DFT results

Task: estimate the r2SCAN+SOC result for the (1 0 1) face of intermetallic Nb5Ir4Pd (space group No. 123) (5.6 Å film) (remark: doubtful: it includes the strain energy of another functional's geometry).
Answer: surface energy 2.8 J/m2

Task: estimate the r2SCAN result for the (1 1 0) face of intermetallic IrRhIn2 (space group No. 225) (9.1 Å film).
Answer: surface energy 1.2 J/m2

Task: estimate the HSE06 result for the (11-20) face of titanium gallium aluminum nitride (Ti4GaAlN2) (space group No. 187) (4.5 Å film) (remark: doubtful: it includes the strain energy of another functional's geometry).
Answer: surface energy 2.3 J/m2

Task: estimate the PET-OMat-S (machine-learned potential) result for the (1 0 0) face of intermetallic La4RuIr (space group No. 65) (9.4 Å film).
Answer: surface energy 0.5 J/m2

Task: estimate the vdW-DF3-opt1 result for the (11-20) face of palladium germanide (Pd3Ge4) (space group No. 166) (9.8 Å film) (remark: doubtful: it includes the strain energy of another functional's geometry).
Answer: surface energy 1.1 J/m2

Q: What does LDA give for the (100) surface of AgIn2Sn2 (space group I4mm) (13.0 Å film) (remark: doubtful: it includes the strain energy of another functional's geometry)?
A: The surface energy is 0.6 J/m2.

Q: What does PBEsol give for the (10-10) face of intermetallic WCr2 (space group No. 194) (8.2 Å film)?
A: The surface energy is 3.5 J/m2.

Q: What does PBEsol give for the (1 0 0) face of calcium yttrium arsenide (CaY2As2) (space group No. 127) (11.6 Å film)?
A: The surface energy is 1.4 J/m2.

Task: estimate the MS-PBEl result for the (0 0 1) face of hafnium gold sulfide (Hf4AuS8) (space group No. 216) (5.2 Å film) (remark: doubtful: it includes the strain energy of another functional's geometry).
Answer: surface energy 0.4 J/m2

Task: estimate the optPBE-vdW result for the (10-10) face of Zr6SiSb2 (space group No. 189) (19.5 Å film) (remark: doubtful: it includes the strain energy of another functional's geometry).
Answer: surface energy 1.5 J/m2

Q: What does LDA give for the (1 1 0) face of rubidium uranium gold selenide (RbUAuSe3) (space group No. 63) (4.0 Å film) (remark: doubtful: it includes the strain energy of another functional's geometry)?
A: The surface energy is 0.7 J/m2.

Q: What does r2SCAN give for the (10-10) face of intermetallic Zr3RhNi2Ga3 (space group No. 189) (12.0 Å film)?
A: The surface energy is 2.3 J/m2.

Task: estimate the HSE06 result for the (1 0 0) face of intermetallic Pt4Cu5 (space group No. 139) (3.9 Å film) (remark: doubtful: it includes the strain energy of another functional's geometry).
Answer: surface energy 1.8 J/m2

Q: What does PBEsol give for the (010) surface of Ti6C5O (space group C2/m) (13.6 Å film)?
A: The surface energy is 4.3 J/m2.

Q: What does mBEEF give for the (1 0 0) face of Cs2PbCl2At2 (space group No. 139) (14.1 Å film) (remark: doubtful: it includes the strain energy of another functional's geometry)?
A: The surface energy is 0.2 J/m2.

Task: estimate the SevenNet-l3i5 (machine-learned potential) result for the (1 1 0) face of HfTi3C2N2 (space group No. 99) (6.5 Å film).
Answer: surface energy 1.6 J/m2